Calculated properties

crystal  symmetry  method  result
kröhnkite-type Na$_{2}$Cd(SeO$_{4}$)$_{2}$·2H$_{2}$O  -  r²SCAN+SOC  valence spin splitting 0.00 meV; valence spin splitting coefficient α 0.00 eV Å; conduction spin splitting 0.00 meV; conduction spin splitting coefficient α 0.00 eV Å
HfO$_{9}$Rb$_{2}$Si$_{3}$  P6$_{3}$/m  r²SCAN+SOC  valence spin splitting 0.00 meV; valence spin splitting coefficient α 0.00 eV Å; conduction spin splitting 0.00 meV; conduction spin splitting coefficient α 0.00 eV Å
AgK$_{2}$NbS$_{4}$  Fddd  r²SCAN+SOC  valence spin splitting 0.00 meV; valence spin splitting coefficient α 0.00 eV Å; conduction spin splitting 0.00 meV; conduction spin splitting coefficient α 0.00 eV Å
Li$_{2}$SO$_{4}$·H$_{2}$O  P2$_{1}$  r²SCAN+SOC  valence spin splitting 0.00 meV; conduction spin splitting 0.00 meV
AgSe$_{2}$Y  P$\bar{4}$2$_{1}$m  r²SCAN+SOC  valence spin splitting 0.00 meV; valence spin splitting coefficient α 0.09 eV Å; conduction spin splitting 0.00 meV
ordered Cd$_{0.5}$Zn$_{0.5}$O  P$\bar{4}$m2  r²SCAN+SOC  valence spin splitting 0.00 meV; conduction spin splitting 0.00 meV; conduction spin splitting coefficient α 0.07 eV Å
Ca2SnSe3  Immm  r²SCAN+SOC  valence spin splitting 0.00 meV; valence spin splitting coefficient α 0.00 eV Å; conduction spin splitting 0.00 meV; conduction spin splitting coefficient α 0.00 eV Å
C13H10Br2FNO  P-1  r²SCAN+SOC  valence spin splitting 0.00 meV; valence spin splitting coefficient α 0.00 eV Å; conduction spin splitting 0.00 meV; conduction spin splitting coefficient α 0.00 eV Å
C$_{10}$H$_{7}$BrN$_{2}$O$_{2}$  P$\bar{1}$  r²SCAN+SOC  valence spin splitting 0.00 meV; valence spin splitting coefficient α 0.00 eV Å; conduction spin splitting 0.00 meV; conduction spin splitting coefficient α 0.00 eV Å
O$_{13}$Pb$_{4}$Sn$_{3}$W  R3m  r²SCAN+SOC  valence spin splitting 1 meV; conduction spin splitting 0.00 meV
C4H7ONICl  P-1  r²SCAN+SOC  valence spin splitting 0.00 meV; valence spin splitting coefficient α 0.00 eV Å; conduction spin splitting 0.00 meV; conduction spin splitting coefficient α 0.00 eV Å
RhSi3As2  P1  r²SCAN+SOC  valence spin splitting 19 meV; conduction spin splitting 10 meV
CsK2AsS4  I-42m  r²SCAN+SOC  valence spin splitting 0.00 meV; conduction spin splitting 0.00 meV
P$_{2}$S$_{8}$Zn$_{3}$  P$\bar{3}$m1  r²SCAN+SOC  valence spin splitting 0.00 meV; valence spin splitting coefficient α 0.00 eV Å; conduction spin splitting 0.00 meV; conduction spin splitting coefficient α 0.00 eV Å
C12H15NO6  P21  r²SCAN+SOC  valence spin splitting 0.00 meV; conduction spin splitting 0.00 meV
AuOSY  P222$_{1}$  r²SCAN+SOC  valence spin splitting 0.00 meV; valence spin splitting coefficient α 0.23 eV Å; conduction spin splitting 5 meV; conduction spin splitting coefficient α 0.20 eV Å
AlBaFO$_{4}$Sr$_{2}$  I4/mcm  r²SCAN+SOC  valence spin splitting 0.00 meV; valence spin splitting coefficient α 0.00 eV Å; conduction spin splitting 0.00 meV; conduction spin splitting coefficient α 0.00 eV Å
Sc6WO12  R-3  r²SCAN+SOC  valence spin splitting 0.00 meV; valence spin splitting coefficient α 0.00 eV Å; conduction spin splitting 0.00 meV; conduction spin splitting coefficient α 0.00 eV Å
Sr2CrN3  P-1  r²SCAN+SOC  valence spin splitting 0.00 meV; valence spin splitting coefficient α 0.00 eV Å; conduction spin splitting 0.00 meV; conduction spin splitting coefficient α 0.00 eV Å
Br$_{4}$F$_{2}$HfRb$_{2}$  C2/m  r²SCAN+SOC  valence spin splitting 0.00 meV; valence spin splitting coefficient α 0.00 eV Å; conduction spin splitting 0.00 meV; conduction spin splitting coefficient α 0.00 eV Å
Cl$_{7}$CsIn$_{2}$Mg$_{2}$  R32  r²SCAN+SOC  valence spin splitting 0.00 meV; conduction spin splitting 3 meV
Al$_{2}$O$_{7}$Sb$_{2}$Tl$_{2}$  P$\bar{3}$m1  r²SCAN+SOC  valence spin splitting 0.00 meV; valence spin splitting coefficient α 0.00 eV Å; conduction spin splitting 0.00 meV; conduction spin splitting coefficient α 0.00 eV Å
InAsSe3S  P1  r²SCAN+SOC  valence spin splitting 19 meV; valence spin splitting coefficient α 0.33 eV Å; conduction spin splitting 0.00 meV; conduction spin splitting coefficient α 0.08 eV Å
Nb2Ru3Si2  R3m  r²SCAN+SOC  valence spin splitting 0.00 meV; valence spin splitting coefficient α 0.06 eV Å; conduction spin splitting 0.00 meV; conduction spin splitting coefficient α 0.07 eV Å
O$_{8}$Te$_{3}$Zr  Ia$\bar{3}$  r²SCAN+SOC  valence spin splitting 0.00 meV; valence spin splitting coefficient α 0.00 eV Å; conduction spin splitting 0.00 meV; conduction spin splitting coefficient α 0.00 eV Å
GaSe$_{2}$  P$\bar{1}$  r²SCAN+SOC  valence spin splitting 0.00 meV; valence spin splitting coefficient α 0.00 eV Å; conduction spin splitting 0.00 meV; conduction spin splitting coefficient α 0.00 eV Å
Br$_{5}$CaRbZn  C2/c  r²SCAN+SOC  valence spin splitting 0.00 meV; valence spin splitting coefficient α 0.00 eV Å; conduction spin splitting 0.00 meV; conduction spin splitting coefficient α 0.00 eV Å
C$_{26}$H$_{22}$Br$_{2}$N$_{2}$O$_{2}$  P$\bar{1}$  r²SCAN+SOC  valence spin splitting 0.00 meV; valence spin splitting coefficient α 0.00 eV Å; conduction spin splitting 0.00 meV; conduction spin splitting coefficient α 0.00 eV Å
Br$_{10}$Mo$_{3}$Se$_{7}$Te$_{2}$  P$\bar{1}$  r²SCAN+SOC  valence spin splitting 0.00 meV; valence spin splitting coefficient α 0.00 eV Å; conduction spin splitting 0.00 meV; conduction spin splitting coefficient α 0.00 eV Å
F$_{3}$HgNa  P2$_{1}$3  r²SCAN+SOC  valence spin splitting 0.00 meV; conduction spin splitting 0.00 meV
BeH$_{12}$N$_{6}$Na$_{4}$  Fdd2  r²SCAN+SOC  valence spin splitting 0.00 meV; conduction spin splitting 0.00 meV
Cs$_{2}$Po$_{4}$RbTa  I$\bar{4}$2m  r²SCAN+SOC  valence spin splitting 5 meV; valence spin splitting coefficient α 0.18 eV Å; conduction spin splitting 5 meV; conduction spin splitting coefficient α 0.17 eV Å